DFT results

PBE gives VCo₂NiSi₂ (space group Pmc2₁, no. 26) (+2.4% biaxial strain parallel to (001)) a longest distance from Co to its first shell of neighbours of 2.320 Å and a strain normal to the (001) plane of -3.027 %.